Simulation summary

Formula & System & Theory & Remark & Gain in potential energy (at 17.8 fs) [eV] & Gain in potential energy (at 37.3 fs) [eV] & Gain in potential energy (at 61.3 fs) [eV] & Gain in potential energy (at 91.3 fs) [eV] \\
\hline
m-HfO$_{2}$($\bar{1}$11) bearing 2.3 nm⁻² terminal and 2.3 nm⁻² bridging OH, then dosed with 6.1 nm⁻² HF & recoil ejection of H2O from the surface, 0.8847 eV recoil of H$_{2}$O as a whole along the outward surface normal, no covalent bonds to the surface, O outermost, 1.31 nm² cell, 0 K, single trajectory & r2SCAN molecular dynamics & may be off, as the trajectory didn't conserve energy well & 0.16 & 0.36 & 0.53 & 0.61 \\